Computed values

Formula	Symmetry	Case	Functional	Remark	Ionization energy [eV]
(100) KNa₂Se₄V surface	I-42m	d_slab = 11.2 Å	r2SCAN	-	5.8
CdHg2Zn2Se5	Imm2	(100) surface, 6.2 Å film	r²SCAN+rVV10	-	5.4
BaSO4	Pnma	(100) surface, 8.8 Å film	r²SCAN+D3(BJ)-ATM	-	6.3
InSSbTe₂	Pm	2D slab, 2 ML	LDA	doubtful	5.5
(001) ordered Ge₀.₇₅Si₀.₂₅ surface	P2₁/m	H-terminated 13.0 Å slab	SG4	-	4.2
(100) Ag₂GeO₃ surface	Cmc2₁	d_slab = 9.7 Å	r2SCAN	-	5.9
(110) AgIn₂SbTe₂ surface	Cmc2₁	d_slab = 13.7 Å	r2SCAN	-	4.7
(100) CoLuO₃ perovskite surface	Pnma	d_slab = 5.4 Å	r2SCAN	-	5.3
(11-20) RbS₂Sc surface	R-3m	d_slab = 7.6 Å	r2SCAN	-	4.7
(11-20) MgPb₂S₂Se surface	P3m1	d_slab = 4.1 Å	r²SCAN+rVV10	-	5.4
Mg3MnO4	I4/mmm	(100) surface, 4.3 Å film	r²SCAN+rVV10	not the ground state	2.9
(100) O₃Sr surface	Aea2	d_slab = 11.7 Å	PBEsol	-	4.1
(100) ordered Sc₀.₅In₀.₅N surface	Pmma	d_slab = 11.3 Å	LAK	-	3.9
Cs2NiCl5	I4mm	(100) surface, 18.0 Å film	PBEsol	-	6.1
(001) Na₂O₃Ti surface	C2/c	d_slab = 10.0 Å	r2SCAN	-	5.3
(11-20) Pb₄S₄SnTe surface	R3m	d_slab = 8.5 Å	HSE03	-	4.6
(010) Ba₂O₅Y₂ surface	C2/m	d_slab = 8.5 Å	HSE06	-	4.3
(10-10) AlAs₃Ga₂ surface	P31m	d_slab = 18.0 Å	r²SCAN+rVV10	-	5.3
(11-20) ordered Mg₀.₄Cd₀.₆S₀.₂Se₀.₈ surface	R3m	d_slab = 4.2 Å	PBEsol	-	6.0
(11-20) CHf₂N₄ surface	P-3m1	d_slab = 8.8 Å	LAK	-	5.2
(110) In₂Sc₃Te₆ surface	C2/m	d_slab = 11.9 Å	r2SCAN	-	4.8
(100) BaSe₄TiZn surface	P4/nbm	d_slab = 12.2 Å	LDA	-	6.0
(010) AgBaSbSe₃ surface	P2₁/m	d_slab = 8.5 Å	PBEsol	-	4.4
(11-20) LaO₆RuSb surface	P312	d_slab = 5.3 Å	HSE06	-	6.7